Relaxed structures from a DFT study of these cases:
- an O vacancy with added H near the interface of amorphous ZrO2 on amorphous Al2O3
- an O vacancy near the interface of amorphous ZrO2 on amorphous Al2O3

They can include metastable forms and reference structures, such as a clean host or a free molecule. Learned potentials proposed many of the starting structures, and made any amorphous part.

A periodic cell (Al52HO157Zr40, charge +1), relaxed in r2SCAN:
250
Lattice="11 0 0 0 11 0 0 0 23.5601" pbc="T T T"
O 0.764 4.445 0.137
Al 3.364 7.096 0.093
Zr 0.094 6.488 0.278
Zr 4.669 2.226 0.378
Zr 1.165 9.442 0.354
O 9.65 3.053 0.492
O 3.812 5.357 0.539
O 7.082 7.184 0.497
O 2.383 0.103 0.554
Zr 8.15 1.756 0.775
Zr 4.522 9.976 1.035
O 8.84 10.851 0.959
O 10.048 8.172 1.124
Zr 8.023 8.874 1.069
O 1.706 7.539 1.313
O 4.436 7.751 1.425
O 7.49 4.943 1.548
O 0.915 1.899 1.62
O 6.379 9.889 1.776
Zr 5.42 5.771 1.871
O 4.366 1.052 1.965
O 5.064 3.632 1.975
O 10.245 5.729 2.105
Zr 0.05 3.721 2.174
O 0.769 9.836 2.368
O 7.013 1.516 2.512
Zr 2.133 0.577 2.749
O 3.362 9.834 2.709
O 1.659 4.3 3.076
Zr 10.656 8.16 3.087
O 8.51 9.032 3.129
Zr 8.359 5.328 3.343
O 6.721 6.705 3.336
Zr 3.012 7.906 3.285
O 3.98 6.121 3.383
Zr 5.233 2.352 3.545
O 9.533 3.574 3.582
Zr 7.362 10.762 3.616
O 1.238 7.124 3.942
O 9.11 0.761 4.122
O 3.37 1.529 4.13
O 6.972 3.906 4.177
O 1.007 0.782 4.438
O 9.402 6.975 4.362
O 5.988 9.495 4.474
Zr 2.714 4.956 4.62
O 4.438 3.853 4.697
Zr 7.47 7.928 4.882
O 6.548 1.352 5.039
Zr 8.374 2.505 4.996
O 10.864 9.014 5
O 3.438 8.356 5.224
Zr 10.415 10.906 5.493
O 8.387 9.789 5.597
O 1.827 3.392 5.662
O 7.521 5.983 5.691
Zr 2.377 1.424 5.976
Zr 5.855 4.713 5.979
Zr 10.938 7.15 6.034
O 1.629 5.915 6.147
Zr 4.773 9.456 6.211
O 10.027 1.977 6.274
O 10.218 5.189 6.286
O 4.165 0.439 6.404
O 4.176 5.872 6.452
O 7.701 3.477 6.685
O 6.527 8.332 6.683
O 1.306 10.898 6.746
O 4.871 3.261 7.223
Zr 0.765 4.141 7.239
O 1.123 8.113 7.419
Zr 8.502 5.278 7.512
Zr 5.741 1.448 7.604
Zr 2.902 6.925 7.638
O 9.366 7.362 7.604
Zr 7.819 9.747 7.575
O 9.925 10.503 7.563
O 7.775 0.861 7.696
O 1.591 2.346 7.967
O 6.431 5.322 7.955
O 3.763 8.76 8.005
O 5.835 10.364 8.002
Zr 9.57 1.659 8.269
O 10.015 3.78 8.431
Zr 0.741 9.905 8.409
O 1.557 5.508 8.546
Zr 5.103 4.297 9.047
O 4.053 1.086 9.085
O 6.181 2.503 9.305
O 8.553 5.635 9.539
O 4.082 6.12 9.488
O 8.372 9.337 9.492
O 0.005 0.795 9.555
Zr 4.321 10.075 9.601
O 3.227 3.66 9.798
O 2.171 10.482 9.81
Zr 2.193 1.827 9.905
Zr 9.433 7.498 9.876
O 0.041 8.747 9.971
O 8.939 2.233 10.131
O 5.758 8.54 10.24
O 2.277 7.462 10.396
Zr 2.156 5.368 10.492
Zr 9.561 4.14 10.625
O 0.835 3.77 10.674
O 5.801 0.015 10.785
O 5.507 4.11 11.109
O 10.568 6.114 11.079
Zr 5.415 1.953 11.159
Zr 4.422 7.357 11.193
Zr 7.289 9.693 11.208
Zr 10.124 0.983 11.485
Zr 1.518 9.098 11.496
O 3.66 9.227 11.479
O 3.537 1.649 11.646
O 8.427 7.871 11.579
O 1.17 1.529 11.914
O 8.191 0.416 11.973
O 8.178 4.531 12.146
O 10.829 10.147 12.232
O 10.118 2.891 12.298
Al 6.456 4.878 12.293
O 3.156 5.945 12.285
O 6.107 6.608 12.272
Al 0.829 3.329 12.43
Al 10.633 6.399 12.843
O 6.344 2.084 12.972
O 0.951 7.626 12.976
Al 7.529 7.394 13.103
Al 2.526 1.351 13.215
O 6.995 9.146 13.167
O 0.58 4.96 13.258
O 2.054 10.341 13.302
Al 8.046 1.376 13.557
O 2.208 3.168 13.573
O 9.017 6.377 13.714
Al 2.401 6.801 13.673
O 9.813 0.807 13.843
Al 0.275 10.68 13.932
O 4.067 0.653 14.007
O 6.551 4.62 14.038
O 3.654 8.07 13.967
Al 8.344 4.573 14.12
Al 3.554 9.902 14.29
Al 5.53 1.471 14.453
O 8.642 2.849 14.488
O 6.994 0.482 14.749
O 1.106 1.241 14.747
Al 1.526 4.303 14.845
Al 6.918 9.716 14.848
O 6.761 7.329 14.879
Al 10.271 2.138 15.057
O 4.372 5.755 15.134
Al 4.947 7.531 15.144
O 1.882 6.097 15.216
O 5.215 9.454 15.347
Al 5.503 4.495 15.41
O 10.919 3.814 15.539
O 5.252 2.758 15.628
O 0.132 10.116 15.642
O 8.366 9.189 15.736
O 2.887 10.173 15.891
O 8.317 5.117 15.951
Al 8.18 7.319 16.031
Al 1.531 0.243 16.216
O 2.573 3.987 16.306
O 9.857 6.962 16.425
O 9.87 1.191 16.515
Al 3.124 5.806 16.532
Al 9.534 10.303 16.612
Al 10.088 5.005 16.657
O 4.3 7.476 16.843
Al 4.271 10.087 17.065
O 5.864 4.814 17.172
O 4.963 0.651 17.362
Al 5.418 2.263 17.376
O 2.137 1.298 17.526
Al 7.607 4.41 17.489
O 7.347 7.259 17.611
Al 8.735 1.773 17.741
O 7.122 2.637 17.7
H 1.365 7.744 17.732
O 8.154 0.025 17.79
Al 2.454 3.021 17.762
O 9.331 3.702 17.773
O 0.152 5.677 17.923
Al 10.624 7.526 17.899
Al 5.642 7.655 17.998
O 10.272 9.393 17.992
O 5.567 9.376 18.139
O 3.234 5.517 18.289
O 2.883 9.907 18.336
O 4.206 3.115 18.5
Al 4.865 4.995 18.686
Al 6.958 10.245 18.81
O 1.198 3.394 19.007
Al 2.124 8.502 18.963
O 7.923 5.162 19.114
Al 2.649 0.337 19.374
O 9.369 1.904 19.412
Al 0.499 4.928 19.436
O 5.516 6.587 19.365
Al 7.964 6.988 19.385
O 9.767 7.239 19.542
Al 10.621 10.233 19.544
O 0.837 0.483 19.663
Al 8.916 3.723 19.672
O 7.605 8.834 19.659
O 0.757 8.941 20.007
O 6.703 0.392 20.208
O 3.142 7.847 20.188
O 2.71 1.887 20.279
Al 0.916 2.137 20.293
O 1.123 6.272 20.342
O 5.331 4.39 20.361
Al 3.914 3.143 20.48
Al 8.305 1.18 20.665
O 10.324 4.241 20.651
O 3.759 10.561 20.692
O 9.444 10.658 20.743
O 7.801 2.995 20.85
Al 0 7.57 20.783
Al 2.785 6.275 21.041
Al 5.803 6.052 21.154
O 7.372 6.926 21.164
O 2.95 4.46 21.296
Al 5.283 0.248 21.383
Al 7.274 8.679 21.376
Al 4.008 8.843 21.388
O 5.031 2.183 21.505
Al 6.392 3.386 21.739
O 5.686 9.338 21.702
O 4.398 6.879 21.947
O 0.464 2.38 22.02
O 8.415 1.095 22.419
Al 10.388 3.818 22.543
O 6.459 4.997 22.493
O 0.104 8.042 22.455
O 8.383 9.198 22.61
Al 9.422 10.658 22.597
O 2.021 6.305 22.702
O 9.475 5.467 22.901
O 3.155 8.875 23.036
O 0.134 10.947 23.033
Al 2.525 4.502 23.107
O 5.098 0.327 23.178
Al 1.29 1.47 23.438
O 2.784 2.722 23.378
O 6.593 2.67 23.422
Al 7.783 5.672 23.458

A periodic cell (Al52HO157Zr40, charge +1), relaxed in r2SCAN:
250
Lattice="11 0 0 0 11 0 0 0 23.5601" pbc="T T T"
Al 3.337 7.079 0.037
O 0.747 4.457 0.144
Zr 0.083 6.502 0.224
Zr 4.638 2.218 0.401
Zr 1.15 9.431 0.363
O 9.64 3.068 0.501
O 3.781 5.349 0.516
O 7.133 7.236 0.464
O 2.367 0.099 0.582
Zr 8.139 1.783 0.794
O 8.847 10.889 0.949
Zr 4.531 9.954 1.036
O 10.115 8.238 1.084
Zr 8.058 8.909 1.059
O 1.718 7.504 1.254
O 4.431 7.732 1.392
O 7.459 4.963 1.543
O 0.893 1.896 1.655
O 6.396 9.893 1.767
Zr 5.376 5.761 1.869
O 4.376 1.042 1.981
O 5.035 3.631 1.986
O 10.236 5.789 2.107
Zr 0.048 3.747 2.169
O 0.818 9.781 2.393
O 7.022 1.522 2.542
O 3.395 9.83 2.709
Zr 2.136 0.559 2.766
O 1.651 4.301 3.083
Zr 10.652 8.092 3.081
O 8.524 9.02 3.116
Zr 8.331 5.329 3.345
O 6.697 6.701 3.339
Zr 2.999 7.903 3.258
O 3.967 6.117 3.374
Zr 5.228 2.354 3.563
O 9.522 3.582 3.567
Zr 7.369 10.754 3.626
O 1.252 7.081 3.916
O 9.114 0.746 4.141
O 3.366 1.53 4.136
O 6.965 3.896 4.181
O 9.39 6.962 4.372
O 1.012 0.75 4.454
O 5.997 9.496 4.475
Zr 2.699 4.969 4.628
O 4.431 3.866 4.694
Zr 7.464 7.915 4.882
Zr 8.385 2.499 4.998
O 10.876 8.979 4.991
O 6.546 1.351 5.067
O 3.437 8.366 5.186
Zr 10.422 10.87 5.506
O 8.398 9.761 5.6
O 1.833 3.389 5.663
O 7.524 5.97 5.688
Zr 2.371 1.411 5.985
Zr 5.85 4.719 5.979
Zr 10.922 7.15 6.068
O 1.621 5.919 6.164
Zr 4.766 9.44 6.204
O 10.041 1.967 6.275
O 10.216 5.179 6.29
O 4.163 0.424 6.391
O 4.174 5.88 6.458
O 7.716 3.464 6.689
O 6.524 8.315 6.68
O 1.307 10.879 6.766
O 4.884 3.258 7.211
Zr 0.765 4.133 7.239
O 1.117 8.101 7.449
Zr 8.51 5.262 7.525
Zr 5.756 1.437 7.564
O 9.373 7.349 7.615
Zr 7.823 9.724 7.58
O 9.931 10.481 7.569
O 7.786 0.84 7.685
Zr 2.895 6.911 7.671
O 1.601 2.333 7.961
O 6.446 5.319 7.956
O 3.763 8.752 7.997
O 5.842 10.356 7.988
Zr 9.568 1.648 8.264
O 10.025 3.768 8.436
Zr 0.753 9.895 8.445
O 1.56 5.478 8.557
Zr 5.117 4.286 9.04
O 4.068 1.081 9.056
O 6.203 2.488 9.275
O 0.007 0.778 9.55
O 4.104 6.105 9.472
O 8.392 9.321 9.497
O 8.586 5.62 9.557
Zr 4.321 10.072 9.59
O 3.248 3.649 9.796
O 2.19 10.492 9.808
Zr 2.216 1.806 9.88
Zr 9.459 7.481 9.913
O 0.065 8.733 10.022
O 8.946 2.225 10.129
O 5.772 8.537 10.219
O 2.299 7.438 10.361
Zr 2.174 5.349 10.507
Zr 9.586 4.122 10.645
O 0.845 3.752 10.688
O 5.806 0.004 10.779
Zr 5.461 1.95 11.125
O 5.566 4.109 11.091
O 10.602 6.11 11.126
Zr 4.449 7.341 11.172
Zr 7.291 9.678 11.198
Zr 10.14 0.935 11.47
O 3.661 9.207 11.459
O 3.576 1.65 11.606
O 8.445 7.875 11.595
Zr 1.538 9.003 11.573
O 1.196 1.5 11.902
O 8.199 0.408 11.955
O 8.216 4.543 12.179
O 3.216 5.904 12.246
O 10.125 2.823 12.288
Al 6.486 4.882 12.305
O 6.147 6.614 12.251
O 10.857 10.115 12.272
Al 0.841 3.267 12.431
O 6.375 2.121 12.944
Al 10.736 6.366 12.9
O 1.116 7.526 13.025
Al 2.598 1.32 13.135
Al 7.551 7.399 13.118
O 7 9.156 13.165
O 0.568 4.854 13.283
O 2.073 10.415 13.333
Al 8.062 1.403 13.525
O 2.236 3.104 13.595
O 9.078 6.401 13.762
Al 2.708 6.65 13.824
O 9.79 0.783 13.863
Al 0.279 10.715 13.948
O 4.114 0.676 13.976
O 3.694 8.164 13.953
Al 8.364 4.586 14.139
O 6.573 4.654 14.067
Al 3.583 9.946 14.301
Al 5.546 1.54 14.431
O 8.652 2.861 14.47
O 7.007 0.541 14.743
O 1.011 1.29 14.843
O 4.3 5.894 14.757
Al 6.927 9.773 14.824
Al 1.497 4.208 14.856
O 6.784 7.337 14.885
Al 10.247 2.14 15.074
Al 4.946 7.571 15.151
Al 5.332 4.632 15.304
O 1.82 5.998 15.259
O 5.25 9.529 15.361
O 5.164 2.863 15.551
O 10.871 3.818 15.58
O 8.387 9.21 15.686
O 0.129 10.12 15.662
O 2.913 10.226 15.898
O 8.401 5.116 15.983
Al 8.206 7.371 16.012
Al 1.527 0.239 16.223
O 9.747 1.223 16.526
O 2.421 3.928 16.462
O 9.875 7.018 16.515
Al 10.173 5.143 16.637
Al 9.508 10.344 16.556
O 4.377 7.564 16.825
Al 2.269 5.665 16.988
Al 4.33 10.134 17.044
O 5.761 4.933 17.073
O 4.982 0.748 17.295
Al 5.399 2.381 17.282
Al 7.509 4.618 17.448
O 7.174 2.804 17.532
O 2.085 1.212 17.597
O 7.366 7.252 17.595
H 1.383 7.931 17.578
Al 8.505 1.625 17.69
O 0.599 5.752 17.673
O 8.005 10.954 17.717
Al 2.419 2.896 17.884
Al 10.648 7.741 17.909
Al 5.658 7.713 17.97
O 10.202 9.52 17.993
O 9.685 4.281 18.142
O 5.568 9.43 18.191
O 2.941 9.906 18.346
O 4.213 3.195 18.45
O 3.161 5.641 18.508
Al 4.826 5.098 18.651
Al 2.162 8.5 18.91
Al 6.952 10.217 18.885
O 1.142 3.388 19.053
O 7.681 5.135 19.147
Al 0.165 4.852 19.237
O 9.146 1.977 19.272
Al 2.66 0.302 19.398
O 5.516 6.671 19.356
Al 7.916 6.968 19.377
O 9.756 7.095 19.41
Al 10.623 10.274 19.569
Al 8.79 3.771 19.7
O 7.657 8.82 19.689
O 0.87 0.47 19.798
O 0.654 8.827 19.832
O 6.677 0.398 20.227
O 2.778 1.915 20.159
O 3.014 7.832 20.233
O 5.285 4.45 20.34
O 0.979 6.106 20.259
Al 0.998 2.167 20.363
Al 3.95 3.182 20.455
Al 8.251 1.238 20.667
O 10.2 4.177 20.718
Al 10.968 7.462 20.717
O 3.724 10.544 20.729
O 9.426 10.757 20.713
O 7.71 3.003 20.867
Al 2.665 6.168 20.898
Al 5.776 6.07 21.147
O 7.378 6.91 21.168
O 2.926 4.403 21.301
Al 5.253 0.233 21.399
Al 7.271 8.658 21.406
Al 3.986 8.784 21.4
O 5.005 2.204 21.52
O 5.673 9.325 21.677
Al 6.347 3.406 21.798
O 4.385 6.902 21.924
O 0.494 2.383 22.055
O 8.422 1.154 22.421
O 0.07 8.015 22.361
Al 10.366 3.82 22.542
O 6.418 5.024 22.511
O 1.995 6.286 22.618
O 8.393 9.249 22.586
Al 9.418 10.713 22.585
O 9.452 5.478 22.915
O 3.135 8.879 23.038
O 0.133 10.943 23.026
Al 2.501 4.494 23.089
O 5.088 0.323 23.183
O 2.76 2.715 23.409
Al 1.278 1.466 23.48
O 6.564 2.682 23.456
Al 7.765 5.694 23.458

A periodic cell (Al52HO157Zr40, charge +1), relaxed in r2SCAN:
250
Lattice="11 0 0 0 11 0 0 0 23.5601" pbc="T T T"
Al 3.318 7.055 0.048
O 0.728 4.431 0.121
Zr 0.053 6.482 0.203
Zr 4.607 2.211 0.44
O 7.11 7.225 0.44
Zr 1.129 9.396 0.375
O 9.643 3.034 0.484
O 3.764 5.318 0.508
O 2.328 0.077 0.56
Zr 8.124 1.773 0.823
Zr 4.489 9.928 0.989
O 10.107 8.228 1.068
Zr 8.046 8.866 1.08
O 1.688 7.488 1.255
O 4.4 7.7 1.382
O 8.605 10.918 1.374
O 7.448 4.95 1.54
O 0.871 1.876 1.662
O 6.314 9.787 1.732
Zr 5.361 5.733 1.876
O 4.337 1.028 1.988
O 5.009 3.625 2.003
O 10.245 5.791 2.102
Zr 0.02 3.734 2.167
O 0.799 9.751 2.393
O 6.951 1.594 2.567
O 3.368 9.815 2.67
Zr 2.106 0.535 2.768
O 1.632 4.277 3.066
Zr 10.677 8.021 3.076
O 8.506 8.944 3.124
Zr 3.01 7.891 3.244
O 6.689 6.695 3.327
Zr 8.301 5.323 3.366
O 3.969 6.102 3.378
Zr 7.413 10.77 3.441
O 9.489 3.556 3.55
Zr 5.183 2.356 3.61
O 1.293 7.014 3.896
O 3.319 1.534 4.132
O 9.062 0.711 4.208
O 6.95 3.924 4.206
O 9.404 6.935 4.378
O 0.984 0.727 4.452
O 6.065 9.578 4.465
Zr 2.647 4.989 4.614
O 4.395 3.887 4.705
Zr 7.467 7.944 4.876
Zr 8.353 2.493 5.029
O 10.935 8.947 4.963
O 6.486 1.437 5.129
O 3.464 8.4 5.144
Zr 10.416 10.824 5.524
O 1.8 3.403 5.653
O 7.517 5.99 5.698
O 8.508 9.626 5.667
Zr 2.337 1.419 5.982
Zr 5.822 4.759 5.98
Zr 10.892 7.156 6.102
O 1.603 5.933 6.186
Zr 4.776 9.471 6.174
O 10.05 1.971 6.273
O 10.203 5.18 6.299
O 4.144 0.448 6.375
O 4.161 5.919 6.458
O 7.719 3.47 6.715
O 6.498 8.338 6.667
O 1.298 10.874 6.772
O 4.873 3.287 7.208
Zr 0.759 4.145 7.248
Zr 5.763 1.456 7.495
Zr 8.498 5.264 7.536
O 1.112 8.11 7.466
O 7.794 0.838 7.629
Zr 7.82 9.722 7.588
O 9.935 10.488 7.594
Zr 2.889 6.923 7.689
O 9.384 7.335 7.653
O 1.611 2.347 7.952
O 6.434 5.339 7.958
O 3.759 8.772 7.98
O 5.835 10.387 7.974
Zr 9.563 1.654 8.248
O 10.026 3.777 8.443
Zr 0.753 9.899 8.462
O 1.567 5.48 8.579
O 4.042 1.078 9.034
Zr 5.12 4.285 9.038
O 6.192 2.476 9.25
O 0.017 0.797 9.539
O 4.106 6.108 9.479
O 8.391 9.327 9.505
O 8.573 5.619 9.574
Zr 4.321 10.081 9.575
O 3.254 3.657 9.821
O 2.191 10.479 9.831
Zr 2.227 1.804 9.864
Zr 9.456 7.481 9.933
O 0.066 8.735 10.034
O 8.931 2.229 10.114
O 5.775 8.543 10.204
O 2.305 7.435 10.372
Zr 2.182 5.351 10.525
Zr 9.593 4.125 10.638
O 0.833 3.766 10.677
O 5.802 0.007 10.773
Zr 5.482 1.955 11.112
O 5.61 4.12 11.078
O 10.601 6.129 11.135
Zr 4.464 7.341 11.165
Zr 7.285 9.679 11.203
Zr 10.132 0.93 11.446
O 3.673 9.197 11.48
O 3.595 1.649 11.587
O 8.435 7.884 11.611
Zr 1.548 9.004 11.577
O 8.193 0.413 11.948
O 1.2 1.5 11.88
O 8.252 4.581 12.199
O 10.113 2.803 12.267
Al 6.518 4.904 12.295
O 3.247 5.92 12.287
O 6.152 6.634 12.267
O 10.862 10.123 12.263
Al 0.829 3.253 12.405
O 6.387 2.15 12.937
Al 10.742 6.369 12.911
O 1.131 7.519 13.044
Al 2.617 1.326 13.101
Al 7.545 7.423 13.151
O 6.991 9.17 13.177
O 0.528 4.824 13.265
O 2.083 10.442 13.322
Al 8.063 1.425 13.514
O 2.239 3.1 13.556
O 9.089 6.455 13.798
O 9.779 0.798 13.858
Al 2.715 6.665 13.851
Al 0.275 10.746 13.922
O 4.131 0.706 13.968
O 3.678 8.188 14.034
Al 8.386 4.618 14.146
O 6.592 4.712 14.06
Al 3.587 9.982 14.296
Al 5.556 1.584 14.43
O 8.641 2.886 14.47
O 7.01 0.564 14.741
O 1 1.318 14.843
Al 1.469 4.133 14.832
Al 6.954 9.791 14.834
O 4.31 5.976 14.925
O 6.788 7.38 14.956
Al 10.233 2.158 15.07
O 1.812 5.901 15.223
Al 4.951 7.651 15.23
Al 5.398 4.702 15.331
O 5.274 9.566 15.375
O 5.191 2.932 15.535
O 10.838 3.833 15.57
O 0.128 10.123 15.609
O 8.416 9.222 15.679
O 2.94 10.259 15.89
O 8.421 5.201 15.977
Al 8.312 7.359 16.021
Al 1.509 0.205 16.187
O 9.761 1.255 16.526
O 2.356 3.796 16.489
Al 9.518 10.38 16.524
O 9.982 7.049 16.614
Al 10.182 5.168 16.66
Al 2.174 5.525 16.928
O 4.412 7.79 16.997
Al 4.394 10.192 17.037
O 5.841 4.99 17.086
O 4.909 0.85 17.292
Al 5.398 2.463 17.269
O 7.175 2.829 17.541
Al 7.604 4.635 17.492
H 1.562 7.797 17.458
O 2.01 1.069 17.635
O 7.485 7.243 17.634
O 8.047 0.001 17.725
Al 8.532 1.671 17.702
O 0.606 5.593 17.717
Al 2.388 2.751 17.935
O 10.207 9.573 17.931
Al 5.871 7.833 18.021
Al 10.787 7.84 18.031
O 9.55 4.255 18.103
O 5.743 9.546 18.146
O 3.241 5.928 18.264
O 3.13 9.726 18.323
O 4.176 3.319 18.405
Al 3.008 7.934 18.351
Al 4.849 5.177 18.603
Al 7.094 10.246 18.948
O 1.078 3.304 19.072
O 7.633 5.125 19.228
Al 2.679 0.113 19.341
O 9.114 2.002 19.313
Al 0.139 4.805 19.285
O 5.52 6.753 19.347
Al 7.994 6.926 19.441
O 9.786 6.941 19.438
Al 10.699 10.188 19.518
O 0.556 8.663 19.643
Al 8.742 3.769 19.747
O 7.694 8.788 19.742
O 0.946 0.339 19.9
O 2.838 1.869 19.973
O 3.016 7.785 20.137
O 6.714 0.385 20.291
O 5.244 4.505 20.29
O 1.021 6.002 20.299
Al 1.068 2.061 20.362
Al 3.955 3.186 20.396
O 9.447 10.745 20.602
Al 8.259 1.254 20.717
O 10.158 4.178 20.734
Al 0.036 7.402 20.684
O 3.724 10.519 20.733
O 7.726 2.989 20.973
Al 2.67 6.185 20.97
Al 5.761 6.064 21.142
O 7.37 6.891 21.215
O 2.923 4.376 21.288
Al 3.936 8.764 21.348
Al 5.239 0.218 21.4
O 4.992 2.212 21.479
Al 7.248 8.633 21.457
O 5.643 9.287 21.686
Al 6.321 3.38 21.841
O 4.34 6.87 21.909
O 0.501 2.331 22.028
O 0.077 8.009 22.328
Al 9.498 10.626 22.369
O 8.476 1.038 22.48
Al 10.359 3.792 22.532
O 6.372 5.003 22.516
O 1.975 6.266 22.645
O 8.39 9.283 22.62
O 9.428 5.457 22.924
O 3.102 8.845 23.012
Al 2.486 4.461 23.083
O 0.055 10.916 23.093
O 5.058 0.33 23.173
O 2.736 2.687 23.407
Al 1.251 1.45 23.494
O 6.541 2.633 23.467
Al 7.737 5.675 23.451
